DFT results

According to r2SCAN+rVV10 with HSE06 band edges, R-3 BaSnF6(10-10) on I41/a SrWO4(001) has a valence band offset (BaSnF6 relative to SrWO4) of -2.59 eV and a conduction band offset (BaSnF6 relative to SrWO4) of -0.786 eV.
According to r2SCAN+rVV10, WTeS on SnSe has an Eb of 20.5 meV Å⁻², a van der Waals gap of 3.27 Å and an interface dipole of 0.148 eV.
At the r2SCAN+rVV10 with HSE06 band edges level, hexagonal SrCuAs(11-20) on a tetragonal Rb2HgO2(110) substrate, coincidence cell 2 shows a valence band offset (SrCuAs relative to Rb2HgO2) of 3.01 eV and a conduction band offset (SrCuAs relative to Rb2HgO2) of 0.144 eV.
At the r2SCAN+rVV10 level, B1 MgO(100) grown on orthorhombic SrHfO3(010) shows a work of separation of 2.01 J/m², a shortest interfacial contact distance of 2.11 Å and an interface dipole of -0.440 eV.